r2SCAN+rVV10 run on bare Al(111), band of the Mo-Cl stretch of Cl bonded to Mo (mixed with the Al-Cl stretch of Cl bonded to Al and Mo; one mode per cell) at the reacting site after the step MoO2Cl2 → MoO2Cl* + Cl*, 1.1 nm² cell (remark: not checked against measurements; this method's intensities are noisy here, and weak ones by twofold or more; the product may have lower forms) finished: infrared intensity I_⊥ (per cell, field perpendicular to the surface plane) = 45 km/mol
transition-state theory on r2SCAN+rVV10 run on a single Co adatom on Cu(111) with a quarter monolayer of I (remark: not checked against measurements; the added element's arrangement is assumed) finished: jump rate per path along the easiest diffusion direction at 25 °C = 2.9e+09 s⁻¹, jump rate per path along the easiest diffusion direction at 100 °C = 1.2e+10 s⁻¹, jump rate per path along the easiest diffusion direction at 250 °C = 5.6e+10 s⁻¹, jump rate per path along the easiest diffusion direction at 400 °C = 1.4e+11 s⁻¹
HSE run on tetragonal O3PbTi (No. 99), interstitial Co finished: nearest-neighbor Co-O distance (charge state 0) = 2.02 Å, nearest-neighbor Co-O distance (charge state -1) = 1.96 Å
HSE run on beta-Ga2O3 (No. 12), Re substituting for Ga, charge +1, spin 3/2, on the Ga site with 6 O at a mean 2.00 Å, about Cs symmetry, nucleus: Ga with 4 O at 1.83 to 1.86 Å, 3.39 Å from the atom with the most spin, mean of 2 alike finished: C_Q(⁶⁹Ga) = 16.8 MHz, η = 0.07, N↑ − N↓ in the atom's Voronoi cell = 0.007 electrons, s contribution to the site's PAW-sphere spin magnetisation = 0.003 electrons, p-orbital spin population in the atom's PAW sphere = 0.004 electrons, d contribution to the site's PAW-sphere spin magnetisation = 0.002 electrons